{"formula": "non-crystalline In-Ga oxide of metal composition In:Ga = 1:2", "case": "O atom (bonded to 4 Ga; 2.68 Å from the defect) at interstitial H (charge -1; as H on metal; nearest metals Ga at 1.6 Å, Ga at 1.8 Å, Ga at 2.9 Å, Ga at 3.1 Å and In at 3.2 Å)", "xc": "LAK on r2SCAN geometries", "remark": "such values missed their lab check; a learned potential made the glass; usually not the lowest form at this charge; includes a lasting rearrangement of the glass", "¹⁷O NMR quadrupolar coupling parameter C_Q [MHz]": -2.39}